{"compound": "tetragonal HfTa2Sb(211) slab", "space_group": "P42/mmc", "method": "r2SCAN+rVV10", "specific surface energy [J m-2]": 2.0}
{"compound": "tetragonal CoCu6Ga3(111) slab", "space_group": "P4/mmm", "method": "r²SCAN", "specific surface energy [J m-2]": 1.3}